* Zn₂InSbO₆ (R3): HSE ion-clamped dielectric constant 4.02, refractive index 2.01, birefringence δ 0.033, normal-incidence reflectance below the band gap 0.112, electronic polarizability 13.6 Å³ per formula unit
* AgPS (Pnma), n-type conduction: r2SCAN+SOC (remark: The undoped crystal's own electrons and holes change the coefficient by 10 μV/K or more up to 10¹⁹ per cm³ at 600 K and up to 10²⁰ at 900 K, and the second set's often at heavier doping and lower temperature too. Those values hang on the gap, and on giving electrons and holes the same relaxation time. r2SCAN usually makes a gap too narrow. HSE06 gives these bands a gap of 0.89 eV) maximum power factor divided by relaxation time at 300 K 25 ×10¹⁰ W/(m K² s), maximum power factor divided by relaxation time at 600 K 53 ×10¹⁰ W/(m K² s), maximum power factor divided by relaxation time at 900 K 72 ×10¹⁰ W/(m K² s)
* ZnNiF₆ (R-3), at 600 kelvin: r2SCAN+U lattice heat conductivity 3.1 W/m·K, κL (isotopically pure) 3.2 W/m·K, κph with boundary scattering for 100 nm grains 2.7 W/m·K, lattice component of thermal diffusivity 0.89 mm²/s, ρc_v 3.52 MJ/(m³ K), heat-capacity-weighted anharmonic phonon linewidth as a percentage of frequency 5.8
* YNiSi (Pnma), at 600 K: r²SCAN cutoff frequency for 50% of the phonon heat transport 63 1/cm, cutoff frequency for 90% of the phonon heat transport 129 1/cm
* Ba₂H₃Br (P-3m1), free holes: HSE06+SOC S (900 K, doping 1e+18 cm⁻³) 589 uV/K, S (900 K, doping 1e+19 cm⁻³) 391 uV/K, S (900 K, doping 1e+20 cm⁻³) 194 uV/K, S (900 K, doping 1e+21 cm⁻³) 37 uV/K
* LaCrSeO₆ (P-31c), at 600 kelvin: r2SCAN+U cubic-to-harmonic force ratio in percent at classical thermal displacements 17, percentage contribution of four-phonon processes to the scattering of heat-carrying phonons 9, percentage contribution of tunneling to thermal conductivity 15
* CaCu2SiS4 (I-42m): r²SCAN k²_max (thickness-shear mode) 25.7 %, maximum e31,f of a clamped film 1.41 C/m2, largest energy harvesting figure of merit e31,f²/ε 19.0 GPa
* CaAl₂O(BO₃)₂ (R-3c): r²SCAN mean coefficient of linear thermal expansion at 100 K -2.1 ppm/K, mean coefficient of linear thermal expansion at 200 K -1.0 ppm/K, mean coefficient of linear thermal expansion at 300 K 0.0 ppm/K, mean coefficient of linear thermal expansion at 400 K 0.6 ppm/K, mean coefficient of linear thermal expansion at 500 K 1.1 ppm/K, mean coefficient of linear thermal expansion at 700 K 1.7 ppm/K
* Ca4O3F2 (C2/m), electrons: r2SCAN+SOC S (300 K, doping 1e+18 cm⁻³) -422 uV/K, S (300 K, doping 1e+19 cm⁻³) -230 uV/K, S (300 K, doping 1e+20 cm⁻³) -81 uV/K, S (300 K, doping 1e+21 cm⁻³) -37 uV/K
* K₃LuSb₂ (Ibam): r2SCAN+rVV10 specific heat cv at 298 K 0.274 kJ/(kg K)
* Al(SO₄)F (C2/c), n-type conduction: r2SCAN+SOC S (900 K, doping 1e+18 cm⁻³) -556 uV/K, S (900 K, doping 1e+19 cm⁻³) -359 uV/K, S (900 K, doping 1e+20 cm⁻³) -174 uV/K
* La₂Si₂O₇ (P2₁/c): r²SCAN closest Si–O contact distance 1.62 Å, closest La–O contact distance 2.38 Å